Simulation summary

- Cu at the coincidence-site interface joining W(001) to TiN(001), one solute atom per 0.80 nm², matched at 8:9 surface cells, rotated by 45°, TiN strained by -0.2% and -0.2%: r²SCAN (remark: not checked against measurements; an idealized interface, with no sites tried inside the TiN) fracture-surface segregation energy of a solute in W, from a bulk substitutional site to the W fracture surface, negative if bound -2.61 eV